crystal  space group  system  method  result
V5Se4  I4/m  +1.5% [100] uniaxial strain  PBEsol  density of electronic states g(E) within roughly 0.2 eV on either side of the Fermi level 0.707 states/eV per atom; E(ε) − E(0) 1.217 meV per atom; axial stress under uniaxial loading (tensile positive) 1.884 GPa
Re6IrCo  P4/mmm  -  OFR2  density of electronic states g(E) within roughly 0.2 eV on either side of the Fermi level 0.804 states/eV per atom